Calculated properties

With rev-vdW-DF2//r2SCAN+rVV10, we obtain for the reaction Ru(PhEt)(Et-chd) → RuC16H22(H)* (in which its Ru-C bond parts, with what it took from the surface in brackets; Ru(PhEt)(Et-chd) = (1-ethyl-1,4-cyclohexadiene)(ethylbenzene)ruthenium) on α-cristobalite SiO2(101) with 4.9 Si-H per nm² (1.63 nm² cell) (remark: r2SCAN+rVV10 missed its lab check on barriers; a lower path may exist) a surface reaction barrier starting from the adsorbed state of 1.61 eV and a TS energy relative to separated reactants of 1.00 eV.

Calculations on the reaction PH2(tBu) → PH(tBu)* + H* (PH2(tBu) = (tert-butyl)phosphine) on Si0.5Ge0.5(100)-(2×1), with one H on each dimer atom (1.22 nm² cell) with HSE06-D3(BJ)//r2SCAN+rVV10 (remark: not checked against measurements; one random arrangement of the alloy) yield a ΔE$_{rxn}$ (separated reactants → adsorbed products) of -0.58 eV.

With r2SCAN+rVV10, we obtain for the reaction Si(NCO)4 → Si(NCO)3* + NCO* at a full inhibitor layer of aniline (bound by aniline → C6H6N* + ½ H2; 5.4 per nm²), less one molecule per cell, on bare Cu(111) (1.48 nm² cell) (remark: not checked against measurements; a surface atom is drawn up, over an unknown barrier) a ΔE$_{rxn}$ (separated reactants → adsorbed products) of 1.65 eV.

With transition-state theory on optB88-vdW//r2SCAN+rVV10, we obtain for the reaction C2H5* → C2H4 + H* at a full inhibitor layer of iodoethane (bound by EtI → C2H5* + I*; 1.7 per nm²) on clean TiN (100) facet (surface cell area 1.78 nm²) (remark: r2SCAN+rVV10 missed its lab check on layers' densities and losses) an Arrhenius activation energy of the forward reaction at 250 °C of 1.10 eV, a decadic logarithm of the rate constant for the forward step in s⁻¹ at 250 °C of 2.6, a log10 of the reverse rate constant in s⁻¹ at 250 °C of 9.1, an Arrhenius activation energy of the gaseous product's desorption step, 250 °C of 0.68 eV and a log10(k$_{des}$/s⁻¹) of the gaseous product at 250 °C of 9.2.